First-principles data

According to PBEsol, Pd2Fe2Co3 (R3m) has a mean atomic volume of 12 Å^3/atom.